| Crystal | Case | Method | Remark | Result |
|---|---|---|---|---|
| gaseous dmae | name: 2-dimethylaminoethoxyl radical | binary-encounter-Bethe (BEB) theory on Hartree-Fock orbitals with an ωB97M-V threshold | not checked against measurements | total EI cross section (10 eV) 0.202 Å²; total EI cross section (12 eV) 0.601 Å²; total EI cross section (15 eV) 1.43 Å² |
| normal spinel MgAl2O4 | point defect Gd_Mg | r2SCAN with HSE06 band edges + a polaron self-interaction correction | this method missed its lab check on levels | zero-phonon line for hole capture in charge state 0 6.83 eV; Franck–Condon shift for hole capture at charge 0 1.22 eV; ⟨ħω⟩ (h⁺ capture, initial q = 0) 72 meV; HR factor S, lower limit (h⁺ capture, charge state 0) 17.1; classical barrier height Eb for nonradiative h⁺ capture at q = 0 6.40 eV; luminescence band width at 300 K for capture of a hole by the defect with charge 0 0.74 eV |
| amorphous 2:1:2 indium-gallium-zinc oxide | In atom (bonded to 5 O; 3.88 Å from the defect) at interstitial H (charge -1; as a hydroxyl; nearest metals Zn at 2.4 Å, In at 2.5 Å, Zn at 2.7 Å, In at 2.9 Å and In at 3.0 Å) | HSE06 on r2SCAN geometries | such values missed their lab check, which had only other elements; a learned potential made the glass; it may ionize in a larger cell; metals trap two of the electrons, and in HSE06 such forms are almost never as stable as charge +1 | ¹¹⁵In NQCC (C_Q) 297 MHz |
| entrance-channel complex of the gas-phase RhCl3 + SiH2I2 → RhCl2I + SiH2ClI exchange reaction | singlet | ωB97M-V//ωB97X-D3(BJ) | not checked against measurements; a ground state's spin is unsure | H_rel (298 K, separated reactants as zero) -93.4 kJ/mol |